Simulation summary

r2SCAN run on Ce3PN5 in I4/mcm finished: formation energy relative to the convex hull = 0.0 meV per atom, energy of cohesion = 5.90 eV/atom, ρ = 7.21 g cm⁻³
r2SCAN run on Na3BS3 in C2/c finished: rigidity modulus = 15.7 GPa, tensile modulus = 38.3 GPa, Poisson ratio (ν) = 0.22, ρ = 2.04 g cm⁻³, bulk modulus B = 22.3 GPa, universal anisotropy = 0.42
r2SCAN run on LaRhPtSn2 in P4/nmm finished: bulk resistivity times mean free path along the axis where the product is largest = 77.1 ×10⁻¹⁶ Ω m²
r2SCAN run on CaY3Zn4 in P4/mmm finished: Bader volume averaged over Ca sites = 14.4 Å3, Bader volume averaged over Y sites = 17.9 Å3, Bader volume averaged over Zn sites = 28.8 Å3
r2SCAN run on Sc3IrCu2Al3 in P-62m finished: minimum Cu–Al interatomic distance = 2.54 Å, minimum Ir–Al interatomic distance = 2.59 Å, minimum Sc–Ir interatomic distance = 2.73 Å
r2SCAN run on CeMgNi4 in F-43m finished: rigidity modulus = 59.2 GPa, tensile modulus = 155 GPa, Poisson ratio (ν) = 0.31, ρ = 7.86 g cm⁻³, bulk modulus B = 138 GPa, universal anisotropy = 0.34
HSE06 run on RaMg2OsH8 in P42/mmc finished: computed smallest direct band-gap energy E_g,dir = 3.43 eV, computed band-gap energy (incl. SOC) = 3.15 eV, computed direct band gap with SOC = 3.17 eV
r2SCAN run on Li3ErAs2 in P-3m1 finished: average Bader charge of Li = 0.85 e, average Bader charge of Er = 1.76 e, average Bader charge of As = -2.16 e
r2SCAN run on LaAg3Sn2 in C2/m, 119Sn Mössbauer spectrum finished: site-averaged isomer shift δ_IS (CaSnO3 or SnO2 reference) = 1.94 mm/s
r2SCAN run on YNbSn in P4/nmm finished: Bader volume averaged over Y sites = 17.8 Å3, Bader volume averaged over Nb sites = 20.1 Å3, Bader volume averaged over Sn sites = 34.1 Å3
r²SCAN+rVV10 run on Zn4MnTe5 in P3m1 finished: Zn 3d orbital occupancy per atom = 10, occupied Zn 3d band center relative to the valence band maximum = -7.06 eV, Mn 3d orbital occupancy per atom = 5.4, occupied Mn 3d band center relative to the valence band maximum = -3.15 eV, Te 5s orbital occupancy per atom = 1.9, occupied Te 5s band center relative to the valence band maximum = -11.27 eV
r2SCAN run on Sr2CaMoO6 in P21/c finished: hole eff. mass (3° from a) = 8.5 mₑ, hole mass along the b-axis = 12 mₑ, m_h at 3° to the (001) plane normal = 16 mₑ
r²SCAN + SOC run on TiFe3Rh4 in P4/mmm finished: anisotropy constant K = -0.37 MJ/m³, magnetic anisotropy energy (MAE) = -0.084 meV per magnetic atom, spin-only saturation magnetization μ₀M_s = 1.40 T
r2SCAN run on MgPt2In3 in Pmc21 finished: Pt 5d orbital occupancy per atom = 9.1, platinum 5d band centre (filled states only, Fermi level at zero) = -3.47 eV, In 5s orbital occupancy per atom = 1.2, indium 5s band centre (filled states only, Fermi level at zero) = -5.92 eV, In 5p orbital occupancy per atom = 2.2, indium 5p band centre (filled states only, Fermi level at zero) = -3.74 eV
r2SCAN run on Y2CuAl3 in P3m1 finished: reflectivity (450 nm) = 40 %, reflectivity (550 nm) = 49 %, reflectivity (633 nm) = 58 %, reflectivity (650 nm) = 59 %
r²SCAN + SOC run on C14H20O3 in P-1 finished: magnitude of the valence-band spin splitting = 0.00 meV, α (VB spin splitting) = 0.00 eV Å, conduction-band spin splitting = 0.00 meV, SOC-induced spin-splitting parameter α (conduction band) = 0.00 eV Å
r²SCAN+rVV10 run on PdO2 in Cmce finished: volume per atom = 11.5 Å³/atom
r2SCAN run on Rh6Al5Si in Immm finished: Rh 4d contribution to N(E_F) in states per eV per Rh atom = 0.43, Al 3p contribution to N(E_F) in states per eV per Al atom = 0.17, Si 3p contribution to N(E_F) in states per eV per Si atom = 0.20
r²SCAN+rVV10 run on Rb3Pr2TbS6 in C2/m finished: electron effective mass = 0.56 mₑ
r2SCAN run on CaIr4B4 in P42/nmc finished: unscreened intraband plasma energy = 3.97 eV, minimum principal-axis bare plasma energy ħω_p,min = 3.07 eV, lowest plasmon excitation energy = 21.73 eV, solar energy absorption of an opaque layer = 45 %, light transmittance τ_v of a 10 nm layer = 21 %, spectral width of the hyperbolic regime = 0.00 eV
r2SCAN run on V3Mn4Co in P4/mmm finished: Co magnetic moment = 1.71 Bohr magnetons
HSE06 run on CsAuNpTe3 in Cmcm finished: computed bandgap energy = 1.06 eV
r2SCAN run on MnPdTe in F-43m finished: average Bader charge of Mn = 1.00 e, average Bader charge of Pd = -0.63 e, average Bader charge of Te = -0.37 e
r²SCAN+rVV10 run on C12H12Cu2N8 in P21/c finished: H 1s orbital occupancy per atom = 0.6, occupied H 1s band center relative to the valence band maximum = -5.79 eV
r²SCAN+U+rVV10 run on Cu5FeCl12 in P-1 finished: average Bader charge of Cu = 1.01 e, average Bader charge of Fe = 1.36 e, average Bader charge of Cl = -0.53 e
r2SCAN run on LiBC in P63/mmc finished: average Bader charge of Li = 0.87 e, average Bader charge of B = 1.78 e, average Bader charge of C = -2.65 e
r2SCAN run on ordered ScTa0.5Nb0.5C2 in P2/m finished: Sc 3d orbital occupancy per atom = 1.8, Ta 5d orbital occupancy per atom = 3.5, Nb 4d orbital occupancy per atom = 3.8, C 2p orbital occupancy per atom = 3.3, carbon 2p band centre (filled states only, Fermi level at zero) = -2.84 eV
r²SCAN+rVV10 run on Ba2Cu2PaSe5 in C2/m finished: net spin moment = 0.00 μ_B/atom
r²SCAN+U shifted to the HSE06 gap run on FrVMo2O8 in P-3m1 finished: ordinary index n_o at 589 nm (E ⊥ c) = 1.96, refractive index n_c at 589 nm = 1.92
r2SCAN run on Hf3Fe4Ge2Si2 in Immm finished: net spin moment = 0.00 μ_B/atom
r²SCAN+rVV10 run on wurtzite InP finished: Bader volume averaged over In sites = 21.3 Å3, Bader volume averaged over P sites = 29.6 Å3
r²SCAN+rVV10 run on C12H12CoN2O6V2 in P-1 finished: minimum H–C interatomic distance = 1.08 Å, minimum N–C interatomic distance = 1.34 Å, minimum C–C interatomic distance = 1.38 Å, minimum V–O interatomic distance = 1.61 Å, minimum Co–O interatomic distance = 1.93 Å